Computed values

| Formula | System | Method | Remark | BDE at 0 K [eV] |
|---|---|---|---|---|
| gas-phase dissociation tBuNHNH2 → (CH3)3CNNH2 + H | parent molecule: tert-butylhydrazine | CCSD(T)//ωB97X-D3(BJ) | not checked against measurements | 3.40 |
| Al(OH) + O channel of gas-phase AlO(OH) dissociation | - | r²SCAN-D4//ωB97X-D3(BJ) | not checked against measurements | 4.53 |